SmCrTeO6 [P-31c] was studied in r²SCAN+U (remark: 4f levels left out), where its calculated band gap equals 3.21 eV.